DFT results

| formula | space group | case | functional | remark | directionally averaged hole effective mass (harmonic mean) [m0] |
|---|---|---|---|---|---|
| HfZr3O8 | Amm2 | -3% biaxial strain in the (001) plane | vdW-DF-cx | doubtful | 1.206 |